PET-OMAD-S (machine-learned potential) predicts that B2 TiRu (space group Pm-3m) has a VRH shear modulus G of 103.1 GPa, a Young's modulus E in the Hill approximation of 265.0 GPa, a single-crystal elastic constant C11 of 396.4 GPa, a single-crystal elastic constant C12 of 110.9 GPa, a single-crystal elastic constant C44 of 82.69 GPa and a highest Γ-point phonon frequency of the simulation cell of 282.3 cm-1.

PET-OMat-S (machine-learned potential) gives MoTi2Zr (space group No. 123) (remark: doubtful: the cell is unstable against strain in DFT) a VRH shear modulus G of 10.72 GPa, a Young's modulus E in the Hill approximation of 31.08 GPa, a single-crystal elastic constant C11 of 170.0 GPa, a single-crystal elastic constant C12 of 84.03 GPa, a single-crystal elastic constant C13 of 82.16 GPa and a single-crystal elastic constant C33 of 116.2 GPa.

PET-OMAD-S (machine-learned potential) predicts that Ca2SrTe3 (space group No. 164) has a VRH shear modulus G of 23.54 GPa, a Young's modulus E in the Hill approximation of 57.69 GPa, a single-crystal elastic constant C11 of 63.80 GPa, a single-crystal elastic constant C12 of 16.52 GPa, a single-crystal elastic constant C13 of 23.82 GPa and a single-crystal elastic constant C33 of 59.18 GPa.

MACE-MPA-0 (machine-learned potential) predicts that In2Te5 (space group No. 87) has a VRH shear modulus G of 11.35 GPa, a Young's modulus E in the Hill approximation of 26.29 GPa, a single-crystal elastic constant C11 of 24.44 GPa, a single-crystal elastic constant C12 of -1.81 GPa, a single-crystal elastic constant C13 of 9.43 GPa and a single-crystal elastic constant C33 of 46.53 GPa.

PET-OMat-S (machine-learned potential) gives FeIr4 (space group No. 87) (remark: not the ground state) a VRH shear modulus G of 194.0 GPa, a Young's modulus E in the Hill approximation of 454.7 GPa, a single-crystal elastic constant C11 of 458.6 GPa, a single-crystal elastic constant C12 of 115.3 GPa, a single-crystal elastic constant C13 of 137.9 GPa and a single-crystal elastic constant C33 of 384.2 GPa.

PET-MAD-S 1.6 (machine-learned potential) predicts that As3Ga3NSb (space group No. 38) has a VRH shear modulus G of 23.15 GPa, a Young's modulus E in the Hill approximation of 61.24 GPa, a Poisson's ratio νH in the Hill approximation of 0.323, a polycrystalline P-wave velocity of 3.959 km s⁻¹, a S-wave velocity of the polycrystalline material of 2.026 km s⁻¹ and a θD from the mean sound velocity of 245.1 K.

SevenNet-l3i5 (machine-learned potential) gives AlGa2Ta (space group No. 119) a VRH shear modulus G of 34.86 GPa, a Young's modulus E in the Hill approximation of 95.81 GPa, a single-crystal elastic constant C11 of 172.3 GPa, a single-crystal elastic constant C12 of 155.3 GPa, a single-crystal elastic constant C13 of 74.59 GPa and a single-crystal elastic constant C33 of 196.1 GPa.

SevenNet-l3i5 (machine-learned potential) gives ordered PbS0.2Te0.8 (space group No. 12) a VRH shear modulus G of 20.80 GPa, a Young's modulus E in the Hill approximation of 52.96 GPa, a Poisson's ratio νH in the Hill approximation of 0.273, a polycrystalline P-wave velocity of 2.920 km s⁻¹, a S-wave velocity of the polycrystalline material of 1.632 km s⁻¹ and a θD from the mean sound velocity of 167.7 K.